compound & system & functional & remark & result \\
\hline
amorphous InGaZnO4 of low density (5.24 g/cm³) & Zn atom (bonded to 5 O at 1.96 to 2.22 Å), defect-free, quenched sample 3 & HSE06 on r2SCAN geometries & such values missed their lab check; a learned potential made the glass & ⁶⁷Zn quadrupole coupling constant (C_Q) 24.1 MHz \\
amorphous indium zinc oxide with an atomic In:Zn ratio of 1:5 & Zn atom (bonded to 4 O at 1.95 to 2.01 Å), defect-free, quenched sample 2 & LAK on r2SCAN geometries & such values missed their lab check; a learned potential made the glass; the sign means little, as η is near 1 & ⁶⁷Zn quadrupole coupling constant (C_Q) -17.8 MHz \\
amorphous In-Ga-Zn oxide (In:Ga:Zn = 1:1:4) & Zn atom (bonded to 4 O; to 5 O without the defect; 3.81 Å from the defect) at interstitial H (charge -1; as a hydroxyl; nearest metals Zn at 2.5 Å, Zn at 2.6 Å, In at 2.7 Å, In at 2.8 Å and Zn at 2.9 Å) & DFT (r2SCAN) & such values missed their lab check; a learned potential made the glass; it may ionize in a larger cell; metals trap two of the electrons, and in HSE06 such forms are almost never as stable as charge +1; the sign means little, as η is near 1 & ⁶⁷Zn quadrupole coupling constant (C_Q) -15.0 MHz; EFG tensor asymmetry 0.94 \\
amorphous mixed oxide of indium, gallium and zinc in the atomic proportions 1:3:6 & Zn atom (bonded to 4 O; 2.43 Å from the defect) at interstitial H (charge -1; as a hydroxyl; nearest metals Zn at 2.4 Å, Zn at 2.4 Å, Zn at 2.6 Å, Ga at 2.7 Å and Ga at 2.8 Å) & HSE06 on r2SCAN geometries & such values missed their lab check; a learned potential made the glass; metals trap two of the electrons, and in HSE06 such forms are almost never as stable as charge +1; includes a lasting rearrangement of the glass & ⁶⁷Zn quadrupole coupling constant (C_Q) 24.9 MHz \\
amorphous indium zinc oxide with an atomic In:Zn ratio of 1:3 & Zn atom (bonded to 4 O; 3.68 Å from the defect) at an O vacancy holding one H (charge +1; as H on metal; the missing O was bonded to 1 In and 3 Zn; nearest metals Zn at 1.7 Å, In at 2.1 Å, Zn at 2.2 Å, Zn at 2.5 Å and Zn at 3.1 Å) & HSE06 on r2SCAN geometries & such values missed their lab check; a learned potential made the glass & ⁶⁷Zn quadrupole coupling constant (C_Q) -14.8 MHz \\
amorphous mixed oxide of indium, gallium and zinc in the atomic proportions 1:1:2 & Zn atom (bonded to 5 O; to 4 O without the defect; 3.99 Å from the defect) at interstitial H (charge -1; as H on metal; nearest metals Ga at 1.6 Å, Zn at 1.9 Å, Zn at 2.3 Å, In at 3.0 Å and Zn at 3.2 Å) & DFT (r2SCAN) & such values missed their lab check; a learned potential made the glass; usually not the lowest form at this charge; includes a lasting rearrangement of the glass & ⁶⁷Zn quadrupole coupling constant (C_Q) -26.0 MHz; EFG tensor asymmetry 0.53 \\
amorphous mixed oxide of indium, gallium and zinc in the atomic proportions 2:1:2 & Zn atom (neighbours O at 1.94, 1.99 and 2.05 Å; H at 1.59 Å; nearest metal Zn at 3.02 Å; 1.59 Å from the defect) at interstitial H (charge -1; as H on metal; nearest metals Zn at 1.6 Å, Zn at 1.7 Å, Ga at 2.8 Å, Zn at 3.3 Å and Ga at 3.3 Å) & HSE06 on r2SCAN geometries & such values missed their lab check; a learned potential made the glass; usually not the lowest form at this charge & ⁶⁷Zn quadrupole coupling constant (C_Q) 19.5 MHz; EFG tensor asymmetry 0.67 \\
amorphous gallium zinc oxide with an atomic Ga:Zn ratio of 1:5 & Zn atom (bonded to 4 O; 3.66 Å from the defect) at interstitial H (charge -1; as a hydroxyl; nearest metals Zn at 2.3 Å, Zn at 2.4 Å, Ga at 2.5 Å, Zn at 2.5 Å and Zn at 2.6 Å) & HSE06 on r2SCAN geometries & such values missed their lab check; a learned potential made the glass; it may ionize in a larger cell; metals trap two of the electrons, and in HSE06 such forms are almost never as stable as charge +1; includes a lasting rearrangement of the glass & ⁶⁷Zn quadrupole coupling constant (C_Q) 29.7 MHz \\
amorphous indium zinc oxide with an atomic In:Zn ratio of 1:1 & Zn atom (bonded to 4 O; 3.26 Å from the defect) at an O vacancy holding one H (charge +1; as H on metal; the missing O was bonded to 3 In and 1 Zn; nearest metals In at 2.0 Å, In at 2.3 Å, In at 2.5 Å, Zn at 2.6 Å and Zn at 2.6 Å) & DFT (r2SCAN) & such values missed their lab check; a learned potential made the glass & ⁶⁷Zn quadrupole coupling constant (C_Q) -19.7 MHz; EFG tensor asymmetry 0.52 \\
amorphous In-Ga-Zn oxide (In:Ga:Zn = 10:1:1) & Zn atom (bonded to 4 O; to 5 O without the defect; 2.27 Å from the defect) at an O vacancy (charge +2; the missing O was bonded to 3 In and 1 Zn; nearest metals Zn at 2.3 Å, In at 2.3 Å, In at 2.4 Å, In at 2.7 Å and Zn at 3.1 Å) & LAK on r2SCAN geometries & such values missed their lab check; a learned potential made the glass & ⁶⁷Zn quadrupole coupling constant (C_Q) 23.4 MHz \\
amorphous In-Ga-Zn oxide (In:Ga:Zn = 2:2:1) & Zn atom (bonded to 4 O at 1.93 to 2.06 Å), defect-free, quenched sample 2 & DFT (r2SCAN) & such values missed their lab check; a learned potential made the glass & ⁶⁷Zn quadrupole coupling constant (C_Q) -12.2 MHz; EFG tensor asymmetry 0.31 \\
amorphous mixed oxide of indium, gallium and zinc in the atomic proportions 5:1:3 & Zn atom (bonded to 4 O; to 5 O without the defect; 2.50 Å from the defect) at an O vacancy (charge 0; the missing O was bonded to 2 In, 1 Ga and 1 Zn; nearest metals In at 1.6 Å, In at 2.0 Å, Zn at 2.5 Å, Ga at 2.8 Å and Zn at 3.6 Å) & DFT (r2SCAN) & such values missed their lab check; a learned potential made the glass; the sign means little, as η is near 1 & ⁶⁷Zn quadrupole coupling constant (C_Q) -19.8 MHz; EFG tensor asymmetry 0.95 \\
amorphous gallium zinc oxide with an atomic Ga:Zn ratio of 5:1 & Zn atom (bonded to 4 O; to 5 O without the defect; 3.80 Å from the defect) at an O vacancy holding one H (charge +1; as H on metal; the missing O was bonded to 3 Ga; nearest metals Ga at 1.8 Å, Ga at 2.0 Å, Ga at 2.0 Å, Zn at 3.2 Å and Ga at 3.4 Å) & LAK on r2SCAN geometries & such values missed their lab check; a learned potential made the glass; includes a lasting rearrangement of the glass & ⁶⁷Zn quadrupole coupling constant (C_Q) 24.0 MHz \\
amorphous mixed oxide of indium, gallium and zinc in the atomic proportions 4:2:3 & Zn atom (bonded to 5 O at 1.94 to 2.42 Å), defect-free, quenched sample 2 & r2SCAN with semicore states & such values missed their lab check; a learned potential made the glass; the sign means little, as η is near 1 & ⁶⁷Zn quadrupole coupling constant (C_Q) -17.6 MHz \\
amorphous In-Ga-Zn oxide (In:Ga:Zn = 5:1:6) & Zn atom (bonded to 4 O; 2.61 Å from the defect) at interstitial H (charge +1; as a hydroxyl; nearest metals Zn at 2.6 Å, Zn at 2.6 Å, In at 2.6 Å, Zn at 2.8 Å and Zn at 2.8 Å) & DFT (r2SCAN) & such values missed their lab check; a learned potential made the glass; includes a lasting rearrangement of the glass & ⁶⁷Zn quadrupole coupling constant (C_Q) -20.3 MHz; EFG tensor asymmetry 0.48 \\
amorphous mixed oxide of indium, gallium and zinc in the atomic proportions 3:1:2 & Zn atom (bonded to 4 O; 3.92 Å from the defect) at an O vacancy holding one H (charge +1; as H on metal; the missing O was bonded to 2 In and 2 Zn; nearest metals Zn at 1.9 Å, In at 2.1 Å, In at 2.9 Å, Zn at 3.1 Å and Ga at 3.1 Å) & HSE06 on r2SCAN geometries & such values missed their lab check; a learned potential made the glass & ⁶⁷Zn quadrupole coupling constant (C_Q) 29.0 MHz \\